When a Rh self-adatom on Rh(111) with 25 at.% Mn in the outermost layer is calculated with r2SCAN+rVV10 (remark: this method missed its lab check on metal adatoms; the program warned about an electronic state; the added element's arrangement is assumed), the E_ads (vs. isolated atom, negative = bound) is -4.484 eV.
We ran RPBE on one Co adatom on surface-alloyed Ru(0001) (top-layer atomic ratio Co:Ru = 1:3) (remark: the same calculation in r2SCAN+rVV10 missed its lab check on metal adatoms; the added element's arrangement is assumed) and found that its E_ads (vs. isolated atom, negative = bound) is -3.569 eV.
We ran PBEsol on a lone molybdenum atom on copper (100) carrying 25% of a monolayer of nitrogen (remark: the same calculation in r2SCAN+rVV10 missed its lab check on metal adatoms; the adatom is metastable, as it's lower once it enters or rearranges the surface; the added element's arrangement is assumed) and found that its E_ads (vs. isolated atom, negative = bound) is -5.736 eV.
We ran RPBE on a single Mo adatom on Mo(110) with Sb in a quarter of its top layer (remark: the same calculation in r2SCAN+rVV10 missed its lab check on metal adatoms; the added element's arrangement is assumed) and found that its E_ads (vs. isolated atom, negative = bound) is -3.660 eV.
We ran r2SCAN+rVV10 on a Ru adatom on V(110) (remark: this method missed its lab check on metal adatoms; the slab's magnetism may be an artefact) and found that its E_ads (vs. isolated atom, negative = bound) is -6.509 eV.
We ran r2SCAN+rVV10 on a single Mo adatom on Co(0001) under 1.5% of biaxial compression (remark: this method missed its lab check on metal adatoms) and found that its E_ads (vs. isolated atom, negative = bound) is -3.406 eV.
We ran r2SCAN+rVV10 on a single Cu adatom on W(110) with Ru in a quarter of its top layer (remark: this method missed its lab check on metal adatoms; the added element's arrangement is assumed) and found that its E_ads (vs. isolated atom, negative = bound) is -3.917 eV.
We ran PBEsol on a single Ir adatom on Ir(111) with Ti in a quarter of its top layer (remark: the same calculation in r2SCAN+rVV10 missed its lab check on metal adatoms; the added element's arrangement is assumed) and found that its E_ads (vs. isolated atom, negative = bound) is -6.730 eV.
We ran RPBE on a single Mo adatom on the Ta(110) surface whose outermost layer is one-quarter Si (remark: the same calculation in r2SCAN+rVV10 missed its lab check on metal adatoms; the added element's arrangement is assumed) and found that its E_ads (vs. isolated atom, negative = bound) is -5.042 eV.
We ran PBEsol on the W adatom on single-layer 1T-HfS₂ (remark: the same calculation in r2SCAN+rVV10 missed its lab check on metal adatoms) and found that its E_ads (vs. isolated atom, negative = bound) is -5.680 eV.
We ran PBEsol on a graphene-supported single Ir adatom (remark: the same calculation in r2SCAN+rVV10 missed its lab check on metal adatoms) and found that its E_ads (vs. isolated atom, negative = bound) is -1.880 eV.
When a single Mo adatom on 1L-MoTe₂ is calculated with PBEsol (remark: the same calculation in r2SCAN+rVV10 missed its lab check on metal adatoms; the adatom is metastable, as it's lower once it enters or rearranges the surface; functionals disagree on its spin), the E_ads (vs. isolated atom, negative = bound) is -1.484 eV.
When a single Mo adatom on Pd(100) is calculated with RPBE (remark: the same calculation in r2SCAN+rVV10 missed its lab check on metal adatoms; the adatom is metastable, as it's lower once it enters or rearranges the surface; the program warned about an electronic state; functionals disagree on its spin; the slab's magnetism may be an artefact), the E_ads (vs. isolated atom, negative = bound) is -4.335 eV.
When a single Ni atom adsorbed on the bare Ta-terminated θ-TaN(0001) surface is calculated with rev-vdW-DF2 (remark: the same calculation in r2SCAN+rVV10 missed its lab check on metal adatoms; the program warned about an electronic state), the E_ads (vs. isolated atom, negative = bound) is -5.218 eV.
We ran r2SCAN+rVV10 on an individual cobalt atom adsorbed on Si(111) whose outermost atoms are each terminated by one fluorine atom (remark: this method missed its lab check on metal adatoms; the adatom is metastable, as it's lower once it enters or rearranges the surface; it lies within the top layers, so is no ordinary adatom; may depend on the cell and k-mesh; an idealized termination) and found that its E_ads (vs. isolated atom, negative = bound) is -3.278 eV.